Calculated properties

| Crystal | Space group | Case | Functional | Remark | Calculated band gap Eg [eV] |
|---|---|---|---|---|---|
| tetragonal HfZrN₂ | P4/nmm | - | SCAN | - | 0.0 |
| monoclinic Ge₂SiN₄ | Pm | - | HSE06 | - | 4.7 |
| Mg2SbBr | R3m | - | PBE0 | - | 1.0 |
| hexagonal LaCu₂ | P6/mmm | - | PBEsol+SOC | - | 0.0 |
| SnCd2SeTe2 | P-3m1 | on the lattice of SnGe2SeTe2 | HSE06 | - | 0.0 |
| rhombohedral Cs₄TiGeCl₁₂ | R3̄m | at 4 GPa | HSE03 | - | 3.2 |
| InGaSe₂ | - | isolated sheet, +0.8% uniaxial strain along a shortest lattice vector | LDA | - | 1.6 |
| AlBN2 | P-6m2 | at 2 GPa | HSE06@PBE | - | 3.7 |
| hexagonal Si₃Sb₄ | P6₃/m | - | HSE06 | - | 0.0 |
| rhombohedral PbAl₂ZrO₆ | R32 | - | PBE | - | 2.2 |
| tetragonal CaPbTi₂O₆ | P4mm | - | PBE | - | 1.8 |
| trigonal WMo₂ | P3̄m1 | +1.2% biaxial strain in the (0001) plane | r²SCAN+rVV10 | - | 0.0 |
| SrCuOS | Pm | -3% uniaxial strain along [100] | r2SCAN | - | 0.0 |
| monoclinic Na₂VAlO₄ | C2/m | spins alternating (001) planes | PBE | doubtful: the gap is so narrow that the bands may be crossed or inverted | 0.0 |
| BaPbHf2O6 | P4/mmm | - | HSE06@PBE | - | 4.7 |
| ErCuSn | F-43m | on the lattice of ErAuSn | PBEsol | - | 0.0 |